{"formula": "La₃Al₂", "sg": "Immm", "xc": "DFT (r2SCAN)", "formation energy [eV/atom]": -0.37}
{"formula": "TlPb2NpBr8", "sg": "P2/m", "xc": "r²SCAN+U", "formation energy [eV/atom]": -1.32}
{"formula": "Cu2Si", "sg": "Cmmm", "xc": "DFT (r2SCAN)", "formation energy [eV/atom]": 0.04}
{"formula": "Sr₂MnPt₃Sn₄", "sg": "P-4m2", "xc": "DFT (r2SCAN)", "formation energy [eV/atom]": -0.74}
{"formula": "Ba4PdBi", "sg": "C2/c", "xc": "DFT (r2SCAN)", "formation energy [eV/atom]": -0.66}
{"formula": "Bi(TeO₃)I", "sg": "P2₁/c", "xc": "r²SCAN+rVV10", "formation energy [eV/atom]": -1.11}
{"formula": "Sc2MnIr3", "sg": "P63/mmc", "xc": "DFT (r2SCAN)", "formation energy [eV/atom]": -0.83}
{"formula": "Li4ZnRuO6", "sg": "C2", "xc": "DFT (r2SCAN)", "formation energy [eV/atom]": -1.71}